1. W4Rh (R-3m): MACE-MPA-0 (machine-learned potential) G_Hill 90.07 GPa, VRH Young's modulus 242.3 GPa, c11 403.9 GPa, c12 216.1 GPa, c13 173.1 GPa, c33 414.5 GPa
2. ScInS2 (R-3m): PBEsol G_Hill 31.70 GPa, VRH Young's modulus 79.70 GPa, structural energy difference relative to the R3m form -7.16 meV per atom, polycrystalline Poisson's ratio ν (Hill average) 0.257, longitudinal sound speed in the polycrystalline material 4.742 km s⁻¹
3. ZrMo4VN6 (R3): PET-OMat-S (machine-learned potential) G_Hill 148.4 GPa, VRH Young's modulus 383.2 GPa, c11 494.9 GPa, c12 219.9 GPa, c13 196.7 GPa, c33 532.8 GPa
4. rhombohedral Tl₄CdSb₄Te (R3m): PET-MAD-S 1.6 (machine-learned potential) G_Hill 15.13 GPa, VRH Young's modulus 40.25 GPa, c11 65.32 GPa, c12 28.92 GPa, c13 24.96 GPa, c33 67.47 GPa